ordered Hg0.2Cd0.8S (R3m), native Cd interstitial by r2SCAN+rVV10 (remark: with one Hg atom pushed out of its site) → V(host + one Cd atom) − V(host) 28.9 Å³
Ca4Pd3Cu (Pmm2), interstitial Cd by r²SCAN (remark: with one Pd atom pushed out of its site) → V(host + one Cd atom) − V(host) 25.8 Å³